LaH₂F [P6/mmm, #191], -3% uniaxial strain along [11-20], other dimensions held / SevenNet-l3i5+D3(BJ) (machine-learned potential) / E_strained − E_unstrained: 7.101 meV atom⁻¹ / σ_uniaxial (tensile > 0): -4.861 GPa
SnSiO₄ [Pc, #7], +1.5% biaxial strain in the (001) plane / PET-OMAD-S (machine-learned potential) / E_strained − E_unstrained: 0.635 meV atom⁻¹ / average in-plane normal stress (+ tensile, − compressive): 0.399 GPa